We ran r2SCAN+D3(BJ) on Pt5S8Se2 (P-3m1) (+3% axial strain in the [1-100] direction) and found that its strain energy per atom is 8.325 meV atom⁻¹ and its uniaxial stress σ (positive in tension) is 4.802 GPa. When Pb4STe3 (P4/mmm) (-1% axial strain in the [001] direction) is calculated with GGA-PBEsol, the strain energy per atom is 1.364 meV atom⁻¹ and the uniaxial stress σ (positive in tension) is -1.384 GPa. We ran r²SCAN on InAlP2 (P-4m2) (+3% uniaxial strain along [001]) and found that its strain energy per atom is 4.905 meV atom⁻¹ and its uniaxial stress σ (positive in tension) is 2.372 GPa. When Sc3InO (Pm-3m) (+0.5% uniaxial strain along [111]) is calculated with SevenNet-0 (machine-learned potential), the strain energy per atom is 0.105 meV atom⁻¹ and the uniaxial stress σ (positive in tension) is 0.374 GPa. When Mg4SSe3 (Amm2) (biaxially strained by +1.2% in the (001) plane) is calculated with PET-OMAD-S (machine-learned potential), the strain energy per atom is 0.797 meV atom⁻¹ and the mean in-plane normal stress in the tension-positive convention is 0.404 GPa. We ran SevenNet-l3i5 (machine-learned potential) on Au3Ag4 (Immm) (+0.75% axial strain in the [100] direction) and found that its strain energy per atom is 0.202 meV atom⁻¹ and its uniaxial stress σ (positive in tension) is 0.452 GPa. When SrZrO3 (Cmcm) (+3.6% shear strain between [100] and [001]) is calculated with r²SCAN, the strain energy per atom is 4.968 meV atom⁻¹ and the shearing stress (τ) is 3.147 GPa. We ran PET-OMat-S (machine-learned potential) on LaNd2SnO (P4/mmm) (biaxially strained by -1% in the (001) plane) and found that its strain energy per atom is 2.041 meV atom⁻¹ and its mean in-plane normal stress in the tension-positive convention is -1.375 GPa. When RuIn3 (P42/mnm) (+1% uniaxial strain along [100]) is calculated with GGA-PBEsol, the strain energy per atom is 0.834 meV atom⁻¹ and the uniaxial stress σ (positive in tension) is 1.213 GPa. When SrCaTi4O10 (P1) (biaxially strained by -2% in the (100) plane) is calculated with r²SCAN, the strain energy per atom is 7.037 meV atom⁻¹ and the mean in-plane normal stress in the tension-positive convention is -4.214 GPa. When Sc2Te3 (Fddd) (biaxially strained by +1% in the (100) plane) is calculated with GGA-PBEsol, the strain energy per atom is 1.420 meV atom⁻¹ and the mean in-plane normal stress in the tension-positive convention is 0.819 GPa. We ran MACE-MPA-0+D3(BJ) (machine-learned potential) on tetragonal CsAuBr3 perovskite (-2.4% biaxial strain in (001), no Poisson relaxation) and found that its strain energy per atom is 5.433 meV atom⁻¹ and its mean in-plane normal stress in the tension-positive convention is -1.149 GPa. We ran SG4 on YZnAl (P63/mmc) (-3.6% biaxial strain in the (0001) plane) and found that its strain energy per atom is 27.51 meV atom⁻¹ and its mean in-plane normal stress in the tension-positive convention is -6.569 GPa. We ran PET-OMAD-S (machine-learned potential) on A15 Mo3Si (biaxially strained by -1.5% in the (001) plane) and found that its strain energy per atom is 11.43 meV atom⁻¹ and its mean in-plane normal stress in the tension-positive convention is -8.717 GPa. We ran PET-OMAD-S (machine-learned potential) on InGa4Al2Sb7 (R3m) (-4.5% biaxial strain in the (0001) plane) and found that its strain energy per atom is 40.28 meV atom⁻¹ and its mean in-plane normal stress in the tension-positive convention is -5.107 GPa. We ran MACE-MPA-0 (machine-learned potential) on Ag2HgSiS4 (Pmn21) (-4.5% biaxial strain in (001), no Poisson relaxation) and found that its strain energy per atom is 34.78 meV atom⁻¹ and its mean in-plane normal stress in the tension-positive convention is -5.870 GPa.